First-principles data

LuHg (Pm-3m, no. 221), cell parameters taken from LuAu by MACE-MPA-0 (machine-learned potential) -> bulk modulus K 104 GPa
AgAuHgSiS4 (I-4, no. 82) by PET-OMAD-S (machine-learned potential) -> enthalpy of formation -0.28 eV per atom
Mn3CdZn2 (Cmmm, no. 65) by MACE-MPA-0 (machine-learned potential) -> GH 45.93 GPa, VRH-averaged elastic modulus E 117.6 GPa, Poisson's ratio from the Hill-averaged bulk and shear moduli 0.280, polycrystalline longitudinal elastic wave velocity vl 4.473 km s⁻¹, vt (polycrystal) 2.471 km s⁻¹, Debye temperature (elastic) 332.3 K
LiBaCl3 (Pm-3m, no. 221) by PBE+D3 -> GH 20.42 GPa, VRH-averaged elastic modulus E 51.14 GPa, stiffness matrix element C11 62.36 GPa, stiffness matrix element C12 20.41 GPa, stiffness matrix element C44 20.06 GPa
1T-stannic selenide by CHGNet 0.3.0+D3(BJ) (machine-learned potential) -> wavenumber of the lowest-lying optical phonon at the Brillouin zone centre (negative if imaginary) 81.68 1/cm
TaW2ReS8 (P-6m2, no. 187) by DFT (PBE) -> electronic density of states near the Fermi level (within about 0.4 eV) 0.364 states/eV per atom, near-EF spin polarization 13.59 %, largest local spin magnetic moment μ_spin 0.500 μ_B
SnSi2Ge3 (Cm, no. 8), 50% unlike-species pairs, Cm ordering by r2SCAN meta-GGA -> theoretical band gap 0.40 eV
HfTi4Se10 (P-3m1), +0.75% uniaxial strain along [1-100] by PBE+D3(BJ) -> electronic density of states near the Fermi level (within about 0.4 eV) 0.296 states/eV per atom, E_strained − E_unstrained 0.335 meV atom⁻¹, uniaxial stress (+ tensile, − compressive) 0.811 GPa